DFT (PBEsol) run on silicon-doped HfO2 in the polar Pca2_1 phase, Si on 6.25% of cation sites, biaxially strained (0%) (001) film, one Hf30Si2O64 special quasi-random supercell, monodomain state, direction 1 the long axis and direction 3 the polar axis, with P measured from fluorite (remark: not checked against measurements) finished: elastic constant C44 = 81 GPa, elastic constant C55 = 49 GPa, elastic constant C66 = 97 GPa
rev-vdW-DF2//r2SCAN+rVV10 run on amorphous SiO2 with 4.1 OH per nm², RuO4 adsorbed on a full inhibitor layer of trimethoxy(propyl)silane (bound by Si(nPr)(OMe)3 + H* → SiC5H13O2* + CH4O; 2.8 per nm²), less one molecule per cell,, 1.45 nm² cell (remark: not checked against measurements; one patch of a glass that a learned potential made; the slab has a lower form) finished: energy of molecular adsorption, with negative values meaning bound = -0.55 eV
r2SCAN+rVV10//rev-vdW-DF2 run on CHCC* → CH* + C2* on Si-terminated NiSi2(111) (remark: the same calculation in rev-vdW-DF2 missed its lab check; the surface itself rearranges; a much lower path may exist) finished: activation energy (E_a) relative to the adsorbed reactant state = 2.09 eV
transition-state theory with Eckart tunneling on PW6B95-D3(BJ)//ωB97X-D3(BJ) run on gas-phase reaction Si(OCH3)3(CH2CH2CH3) + Si(OH)2(OSiH3)2 → Si(OCH3)2(CH2CH2CH3)(OSi(OH)(OSiH3)2) + CH3OH, second reactant: a molecular model of a geminal silanol; surface modeled: silica (remark: not checked against measurements) finished: decadic logarithm of the reaction rate constant in cm³ per molecule per second at 100 °C in the high-pressure limit = -26.3, decadic logarithm of the reaction rate constant in cm³ per molecule per second at 200 °C in the high-pressure limit = -24.6, decadic logarithm of the reaction rate constant in cm³ per molecule per second at 300 °C in the high-pressure limit = -23.5, decadic logarithm of the reaction rate constant in cm³ per molecule per second at 400 °C in the high-pressure limit = -22.6
DFT-LDA run on polar Pca2₁ ZrO2 with cation-site La and anion-site Cl fractions of 3.12% and 1.56% respectively, fully relaxed, one Zr31LaO63Cl special quasirandom structure (SQS), single-domain, x_1 along the long axis and x_3 along P, with P referenced to fluorite (remark: not checked against measurements) finished: e33 = -1.76 C m⁻², e31 = -1.33 C m⁻², e32 = -1.72 C m⁻², e15 = -0.21 C m⁻², e24 = 0.71 C m⁻²
r2SCAN+rVV10 run on a-InGaZnO4 (6.9 OH/nm²), reaction O-H* + Hf(NMe2)4 → O-Hf(NMe2)3* + HNMe2 (Hf(NMe2)4 = tetrakis(dimethylamido)hafnium) at a full inhibitor layer of aniline (bound by aniline + OH* → C6H6N* + H2O; 4.3 per nm²), simulation cell cross-section 1.16 nm² (remark: not checked against measurements; a higher saddle may lie on the way; may be too low, as electrons probably enter the slab's coarsely sampled conduction band; one patch of a glass that a learned potential made; the slab has a lower form) finished: transition-state energy relative to the separated reactants = 3.00 eV, E_TS − E_IS, with the adsorbed state as initial state (IS) = 3.85 eV, change in transition-state energy on inhibition, inhibited minus uninhibited, most favourable site on each surface = 4.98 eV
r2SCAN meta-GGA run on GaN, O interstitial (O_i), charge 0, atom: N with 1 O at 1.46 Å and 3 Ga at 1.89 to 2.11 Å, 1.5 Å from the defect finished: QTAIM atomic charge of N in the ground state = -0.96 e, defect-induced change in the Bader charge on nitrogen = 0.65 e
LAK run on LuNiBC (P4/nmm, tetragonal), r2SCAN-relaxed structure finished: ballistic-limit conductance per cross-sectional area, current crossing the (001) plane = 0.333 ×10¹⁵ S/m², ballistic-limit conductance per cross-sectional area, current crossing the (100) plane = 0.278 ×10¹⁵ S/m², ballistic-limit conductance per cross-sectional area, current crossing the (110) plane = 0.303 ×10¹⁵ S/m², ballistic-limit conductance per cross-sectional area, current crossing the (101) plane = 0.295 ×10¹⁵ S/m², ballistic-limit conductance per cross-sectional area, current crossing the (111) plane = 0.307 ×10¹⁵ S/m²